WB/N-terminated diamond(001) Schottky contact
functional: r2SCAN with HSE06 band edges
remark: this method failed its lab check
electron barrier: 3.19 eV
hole barrier: 2.11 eV

amorphous Al0.5Si0.5O1.07N0.46 on Ga2AsP
functional: r2SCAN with hybrid band edges
remark: a learned potential made the glass; this method failed its lab check
electron barrier: 2.477 eV
hole barrier: 2.123 eV

Mo(110) deposited on Ta2O5(111) (B-type pentoxide type)
functional: r2SCAN+rVV10 with HSE06 band edges
electron barrier: 0.89 eV

P63/mmc Zr3Al3C5(0001) on Fm-3m MgO(100)
functional: r2SCAN+rVV10 with HSE06 band edges
remark: this method failed a lab check: a barrier's change between two metals on one substrate
electron barrier: 3.71 eV
hole barrier: 2.99 eV

P4/mmm TiAlN2(001) [rock salt (100)] on P-62m SrAs(10-10)
functional: r2SCAN+rVV10 with HSE06 band edges
remark: this method failed a lab check: a barrier's change between two metals on one substrate
electron barrier: -0.06 eV
hole barrier: 0.63 eV

PtAl2/AlSb(001) Schottky contact
functional: r2SCAN with HSE06 band edges
remark: this method failed its lab check
electron barrier: 0.69 eV
hole barrier: 0.88 eV

Os(10-10)/monolayer MoSi2N4 contact
functional: r2SCAN+rVV10 with HSE06 band edges
remark: this method failed a lab check: a barrier's change between two contacts, against spectra
electron barrier: 0.515 eV
hole barrier: 1.862 eV

Sc3RuC4 on ZnO(0001)
functional: r2SCAN with HSE06 band edges
remark: this method failed its lab check
electron barrier: -0.77 eV
hole barrier: 3.27 eV

Tl(0001) on CaF2(110) (fluorite structure)
functional: r2SCAN+rVV10 with HSE06 band edges
electron barrier: 3.73 eV

Ta2Se/AlN(10-10) Schottky contact
functional: r2SCAN with HSE06 band edges
remark: this method failed its lab check
electron barrier: 2.65 eV
hole barrier: 2.96 eV

film of TiW(111) [bcc (111)] on MgI2(01-11)
functional: r2SCAN+rVV10 with HSE06 band edges
remark: this method failed a lab check: a barrier's change between two metals on one substrate
electron barrier: 1.61 eV
hole barrier: 2.52 eV

I-4 Ni3P(110) on F-43m GaSb(110)
functional: r2SCAN+rVV10 with HSE06 band edges
remark: this method failed a lab check: a barrier's change between two metals on one substrate
electron barrier: 0.54 eV
hole barrier: 0.07 eV

ScB2 on diamond(111)
functional: r2SCAN with HSE06 band edges
remark: this method failed its lab check
electron barrier: 4.39 eV
hole barrier: 0.91 eV

CuS on 3C-SiC(001)
functional: r2SCAN with HSE06 band edges
remark: this method failed its lab check
electron barrier: -0.16 eV
hole barrier: 2.38 eV

film of PtSn(10-10) on MgAl2Se4(0001)
functional: r2SCAN+rVV10 with HSE06 band edges
remark: this method failed a lab check: a barrier's change between two metals on one substrate
electron barrier: 0.65 eV
hole barrier: 1.31 eV

Cr(110)/monolayer α-In2Se3 (octahedral In down) contact
functional: r2SCAN+rVV10 with HSE06 band edges
remark: the sheet didn't stay whole; this method failed a lab check: a barrier's change between two contacts, against spectra
electron barrier: 0.455 eV
hole barrier: 1.083 eV